First-principles data

According to PET-OMAD-S (machine-learned potential), CaZn3O4 (space group P-43m) (remark: without LO-TO splitting) has a highest optical phonon frequency at Γ of 508 cm-1.
According to r²SCAN, AuSbAs (space group P3m1, no. 156) (remark: without LO-TO splitting) has a highest optical phonon frequency at Γ of 133 cm-1.
According to MACE-MPA-0 (machine-learned potential), BaLa2SnO6 (space group R3) (remark: without LO-TO splitting) has a highest optical phonon frequency at Γ of 535 cm-1.
According to SG4, RbNaMg2As2 (space group P4mm) (remark: without LO-TO splitting) has a highest optical phonon frequency at Γ of 300 cm-1.
At the GGA-PBEsol level, Al5P2As2Bi (space group R3m) (-1.5% biaxial strain in the (0001) plane) (remark: without LO-TO splitting) shows a highest optical phonon frequency at Γ of 445 cm-1.
At the r²SCAN level, Pd3Sn (space group Pmmn, no. 59) (constrained to the Cu3Sn lattice) (remark: without LO-TO splitting) shows a highest optical phonon frequency at Γ of 298 cm-1.
At the r²SCAN level, MgCd2ZnS4 (space group P3m1, no. 156) (remark: without LO-TO splitting) shows a highest optical phonon frequency at Γ of 374 cm-1.
At the SevenNet-0 (machine-learned potential) level, Ni3In2Bi (space group P6/mmm, no. 191) (remark: without LO-TO splitting) shows a highest optical phonon frequency at Γ of 217 cm-1.
At the HSE level, SrMgCuZn (space group R3m) (remark: without LO-TO splitting) shows a highest optical phonon frequency at Γ of 279 cm-1.
At the GGA-PBEsol level, ordered Al0.25Ga0.75P (space group P3m1, no. 156) (remark: without LO-TO splitting) shows a highest optical phonon frequency at Γ of 443 cm-1.
At the GFN1-xTB (tight binding) level, Al4PAs2Sb (space group P-42m, no. 111) (remark: without LO-TO splitting) shows a highest optical phonon frequency at Γ of 391 cm-1.
At the GGA-PBEsol level, Ba3SrNb2O9 (space group P-3m1) (remark: without LO-TO splitting) shows a highest optical phonon frequency at Γ of 820 cm-1.
At the HSE level, HfCuGe (space group P63/mmc, no. 194) (remark: without LO-TO splitting) shows a highest optical phonon frequency at Γ of 265 cm-1.
According to r²SCAN, NbCd3 (space group Pm-3m, no. 221) (remark: without LO-TO splitting) has a highest optical phonon frequency at Γ of 187 cm-1.
According to MACE-MPA-0 (machine-learned potential), Mg5Co (space group P4/mmm, no. 123) (remark: doubtful: it relaxed to a cell whose proportions differ from the given one's by over 8%; without LO-TO splitting) has a highest optical phonon frequency at Γ of 259 cm-1.
At the GGA-PBEsol level, SrRhCoP2 (space group I-4m2) (remark: without LO-TO splitting) shows a highest optical phonon frequency at Γ of 381 cm-1.
At the r²SCAN level, V2Zn5In (space group C222, no. 21) (remark: without LO-TO splitting) shows a highest optical phonon frequency at Γ of 243 cm-1.
At the HSE level, Fr2CdH4 (space group I4/mmm) (+3.6% shear strain between [001] and [110]) (remark: without LO-TO splitting) shows a highest optical phonon frequency at Γ of 1074 cm-1.
According to PET-OMat-S (machine-learned potential), SrCaBr2 (space group R-3m) (+3% uniaxial strain along [1-100], other dimensions held) (remark: without LO-TO splitting) has a highest optical phonon frequency at Γ of 148 cm-1.
According to GGA-PBEsol, Cu2PbTe3 (space group Imm2, no. 44) (remark: without LO-TO splitting) has a highest optical phonon frequency at Γ of 186 cm-1.
At the r²SCAN level, RaPbSO6 (space group P312, no. 149) (remark: without LO-TO splitting) shows a highest optical phonon frequency at Γ of 704 cm-1.
According to GGA-PBEsol, La4CuZn (space group P4/mmm, no. 123) (remark: without LO-TO splitting) has a highest optical phonon frequency at Γ of 130 cm-1.
At the r²SCAN level, PtPdSn4 (space group P4/mmm, no. 123) (remark: without LO-TO splitting) shows a highest optical phonon frequency at Γ of 170 cm-1.
At the LDA level, Rb3YI6 (space group R-3, no. 148) (remark: without LO-TO splitting) shows a highest optical phonon frequency at Γ of 171 cm-1.